Calculated properties

formula  space group  system  functional  remark  surface formation energy [J/m^2]
tetragonal BeZnGe2As4(111) surface  P-42c, No. 112  -  r2SCAN  -  0.90
Mg3Se2S  Cc  (13-3) surface  r2SCAN+rVV10  -  0.67
orthorhombic TlGaO2(100) surface  Ima2, No. 46  -  r2SCAN  -  0.84
tetragonal PtSnGe2As4(112) surface  I-42m, No. 121  -  r2SCAN+rVV10  -  0.57
Pt2B  Cmcm  (110) surface  r2SCAN+rVV10  -  1.77
orthorhombic NaCrTiO4(010) surface  Pmmn, No. 59  terminated at a different atomic plane  r2SCAN  may be polar  1.24
monoclinic KAgY2F8(012) surface  P21/m, No. 11  -  r2SCAN  -  0.63
cubic ScZr3O(111) surface  Pm-3m, No. 221  -  r2SCAN  -  1.57
hexagonal Pd3Ga(0001) surface  P63/mmc, No. 194  -  r2SCAN  -  1.40
BeSiN2  Pca21  (010) surface  r2SCAN  -  2.58
monoclinic Li4Ca3AlPN6(20-1) surface  P2/m, No. 10  -  r2SCAN  -  0.72
tetragonal HfPt5Al(113) surface  P4/mmm, No. 123  -  r2SCAN  -  2.07